{"formula": "Cu(100) with a top layer of composition Cu0.75Si0.25", "xc": "DFT-PBEsol", "remark": "the added element's arrangement is assumed", "E_vac − E_F [eV]": 4.64}
{"formula": "pentamolybdenum trisilicide", "sg": "I4/mcm, no. 140", "case": "(100) face, outer planes as cut: Mo2/Si2/Mo2/Mo2Si2 at depths of 0.0/0.6/1.4/2.2 Å, axes: 9.7 × 9.7 × 4.9 Å", "xc": "r2SCAN+rVV10//rev-vdW-DF2", "remark": "not checked against measurements", "E_vac − E_F [eV]": 4.60}
{"formula": "palladium silicide", "sg": "P-62m, no. 189", "case": "(10-10) face, outer planes as cut: Pd/Pd2Si/Pd/Si at depths of 0.0/1.5/3.0/3.4 Å", "xc": "r2SCAN+rVV10//rev-vdW-DF2", "remark": "not checked against measurements", "E_vac − E_F [eV]": 4.33, "experiment": "Pd2Si (P-62m): work function = 5.1 eV"}
{"formula": "vanadium disilicide", "sg": "P6₂22, no. 180", "case": "(11-21) face, outer planes as cut: VSi2/VSi2/VSi/Si at depths of 0.0/0.4/0.7/0.8 Å", "xc": "rev-vdW-DF2", "remark": "not checked against measurements", "E_vac − E_F [eV]": 4.61, "experiment": "VSi2 (P6222): work function = 3.2 eV (298 K)"}